Q: What does RPBE//rev-vdW-DF2 give for W((CH3)3CN)(N(CH3)2)2 adsorbed on Si-terminated tetragonal WSi2(112) (remark: the same calculation in rev-vdW-DF2 missed its lab check)?
A: The E_form using solid W and CH₄, NH₃ and H₂ gases as references is 7.80 eV.

Q: What does rev-vdW-DF2 give for Mo(CH3C(CH2)(CH3)N) adsorbed on Si-terminated tetragonal MoSi2(112) (remark: this method missed its lab check)?
A: The E_form using solid Mo and CH₄, NH₃ and H₂ gases as references is 2.56 eV.

Task: estimate the DD-PBE0 result for O at an interstitial site in a-InGaZnO₄ (at a site where it rests at charge 0 as a peroxide ion, with O bonded to In at 2.22 Å, and O bonded to Ga at 1.92 Å, Ga at 2.08 Å, In at 2.39 Å, Fermi level at the conduction band minimum, against ½O2) (remark: a learned potential made the glass; not checked against measurements, and a related check on crystals missed; a single hole may be bound too weakly; one site in one model; includes a lasting rearrangement of the glass).
Answer: defect formation energy, q = -1 -0.15 eV

Task: estimate the r²SCAN+rVV10//rev-vdW-DF2 result for adsorbed CCHO on Ru(101̄5) (remark: the same calculation in rev-vdW-DF2 missed its lab check).
Answer: formation energy E_f with respect to gaseous CH₄, H₂O and H₂ 1.48 eV